Computed values

DFT-PBEsol predicts that Al4GaYN6 (Cm) (+1.5% biaxial strain in the (100) plane) has an a-axis length of 11.65 Å, a b lattice parameter of 3.274 Å, a cell length c of 7.720 Å, a D_calc of 4.078 g/cm³, a nearest-neighbor distance averaged over all atoms of 1.925 Å and a distance from gallium to the closest atom in its first coordination shell of 1.919 Å.